* Mo3VS8 (Imm2), W substituting for Mo (site 2 of 2), 1 in 6: LDA DOS near EF (about ±0.4 eV) 0.239 states/eV per atom